Computed values

## Be2CuAlTe4 (space group I-42m), at 4.5 GPa
vdW-DF2 results
volume: 25 Å³/atom

## ordered Mg₀.₅Zn₀.₂₅Cd₀.₂₅Te (space group I4̄, #82)
GGA-PBEsol results
elastic constant C13: 34.55 GPa
elastic constant C33: 52.16 GPa
elastic constant C44: 19.92 GPa
Poisson's ratio (Hill average): 0.341
longitudinal speed of sound in a polycrystal: 3.538 km/s
transverse speed of sound in a polycrystal: 1.737 km/s

## wurtzite BeO (space group P63mc), -0.75% biaxial strain in the (11-20) plane
HSE results
calculated smallest direct gap: 9.636 eV
experiment: unstrained BeO (P63mc): band gap = 10.6 eV

## ordered Rb₀.₅K₀.₅LiSe (space group P4mm, #99), under biaxial strain of +1.5% in the (110) plane
GGA-PBEsol results
energy relative to the unstrained cell: 1.671 meV/atom
mean in-plane stress, positive in tension: 0.755 GPa

## rock-salt magnesium selenide, uniaxial strain ∥ [111]: -1%
RS-DDH results
calculated band gap: 2.7 eV
experiment: unstrained MgSe (zincblende, F-43m): band gap = 4.0 eV

## ordered Mg₀.₂₅Cd₀.₇₅S₀.₂₅Se₀.₇₅ (space group R3m, #160)
GGA-PBEsol results
remark: doubtful
static dielectric constant: 10

## iron disilicide (space group P4/mmm, #123), uniaxial strain ∥ [001]: +2%
DFT-LDA results
density of states within about 0.2 eV of the Fermi level: 0.391 states/eV per atom
mean Fermi velocity: 2.606 10⁵ m/s
energy relative to the unstrained cell: 6.474 meV/atom
uniaxial stress, positive in tension: 8.613 GPa

## Ta₅V (space group P4/mmm, #123)
PET-OMat-S (machine-learned potential) results
volume: 18 Å³/atom

## CoSnF6 (space group R-3)
PBEsol+DMFT results
calculated band gap: 3.3 eV

## TaMoAs2 (space group Imm2)
GGA-PBEsol results
density of states within about 0.2 eV of the Fermi level: 0.360 states/eV per atom
mean Fermi velocity: 4.731 10⁵ m/s
shear modulus (Hill average): 102.9 GPa
Young's modulus (Hill average): 263.1 GPa
Poisson's ratio (Hill average): 0.278
longitudinal speed of sound in a polycrystal: 5.577 km/s

## MnIrCoPb (space group F-43m), at 12 GPa
HSE results
remark: without LO-TO splitting
highest zone-center phonon: 228 cm-1

## SrPb3S4 (space group R-3m)
GGA-PBEsol results
remark: without LO-TO splitting
highest zone-center phonon: 245 cm-1

## MgPt5P (space group P4/mmm)
optB88-vdW results
density of states within about 0.2 eV of the Fermi level: 0.446 states/eV per atom

## dinickel germanide (space group Pmmn, #59)
PET-OMat-S (machine-learned potential) results
formation energy: -0.3 eV/atom
experiment: Ni2Ge (Pnma): formation enthalpy = -111 kJ/mol

## ordered In₀.₂₅Ga₀.₇₅Sb (space group R3m, #160)
PET-MAD-S 1.6 (machine-learned potential) results
shear modulus (Hill average): 25.75 GPa
Young's modulus (Hill average): 65.02 GPa
elastic constant C11: 83.32 GPa
elastic constant C12: 27.62 GPa
elastic constant C13: 23.79 GPa
elastic constant C33: 93.73 GPa

## Ca2SnTe3 (space group C2/m)
HSE results
lattice constant a: 7.810 Å
lattice constant b: 13.61 Å
lattice constant c: 4.518 Å
density: 4.933 g/cm³
mean distance to the nearest neighbour: 3.186 Å
mean distance from Sn to its 6 nearest neighbours: 3.197 Å

## RbZnAuS2 (space group Cmme)
MACE-MPA-0 (machine-learned potential) results
lowest optical phonon at the zone centre (negative if imaginary): 18.90 cm⁻¹

## Re3SnS6Se2 (space group P3m1)
rVV10 results
lowest optical phonon at the zone centre (negative if imaginary): 13.78 cm⁻¹

## GaInS2 (space group R3m)
PET-OMat-S (machine-learned potential) results
elastic constant C11: 51.26 GPa
elastic constant C12: 61.66 GPa
elastic constant C13: 6.18 GPa
elastic constant C33: 17.80 GPa
elastic constant C44: 6.32 GPa

## La₂RuCu₃ (space group R3̄m, #166)
GGA-PBEsol results
lowest optical phonon at the zone centre (negative if imaginary): 87.49 cm⁻¹
resistivity from phonons at 300 K (in the basal plane): 76.40 μΩ cm
resistivity from phonons at 300 K (along c): 104.4 μΩ cm
electron-phonon coupling constant λ: 1.300
electrons' mean free path at 300 K: 2.227 nm

## WTi₃Si₄ (space group Pmm2, #25)
HSEsol results
density of states within about 0.2 eV of the Fermi level: 0.327 states/eV per atom

## In₂CoNiSb₂ (space group R3m, #160)
N12 results
volume: 19 Å³/atom

## La3YO (space group Pm-3m), at 1.5 GPa
SCAN+rVV10 results
density of states within about 0.2 eV of the Fermi level: 0.743 states/eV per atom

## ordered Ti₂Sn₀.₅Ge₀.₅AsTe₂ (space group I4̄2m, #121), at 6 GPa
r2SCAN+rVV10 results
volume: 19 Å³/atom